First-principles data

LDA predicts that tetragonal intermetallic Au2AgZn (P4mm) has a N(E) within ~0.2 eV of EF of 0.248 states/eV per atom and a Fermi velocity averaged over the Fermi surface of 12.03 10⁵ m/s.
HSE gives HfCu2 (P6/mmm) (+2.25% biaxial strain in the (0001) plane, other dimensions held) a N(E) within ~0.2 eV of EF of 0.400 states/eV per atom, a Fermi velocity averaged over the Fermi surface of 5.482 10⁵ m/s and a ⟨σ∥⟩ (tension positive) of 6.694 GPa.
HSE gives cubic intermetallic Hf2CrPd (Fm-3m) a N(E) within ~0.2 eV of EF of 0.430 states/eV per atom, a Fermi velocity averaged over the Fermi surface of 3.161 10⁵ m/s, a Hill shear modulus of 66.50 GPa, an E_Hill of 174.8 GPa, an elastic stiffness c11 of 285.3 GPa and an elastic stiffness c12 of 92.07 GPa.
SG4 gives orthorhombic intermetallic ZrRuPtZn (Pmmm) a N(E) within ~0.2 eV of EF of 0.178 states/eV per atom and a Fermi velocity averaged over the Fermi surface of 5.534 10⁵ m/s.
optB86b-vdW gives tetragonal intermetallic Y2PtZn (P4/mmm) a N(E) within ~0.2 eV of EF of 0.566 states/eV per atom and a Fermi velocity averaged over the Fermi surface of 5.027 10⁵ m/s.
TM predicts that Ta4N3 (I4/mmm) has a N(E) within ~0.2 eV of EF of 0.306 states/eV per atom.
HISS gives Mg4NiRh (Cmmm) (-3% biaxial strain in the (010) plane) a N(E) within ~0.2 eV of EF of 0.221 states/eV per atom, an E_strain of 13.30 meV atom⁻¹ and a ⟨σ∥⟩ (tension positive) of -4.574 GPa.
HSE predicts that cubic magnesium hafnium nitride (MgHf3N4) (Pm-3m) has a N(E) within ~0.2 eV of EF of 0.117 states/eV per atom.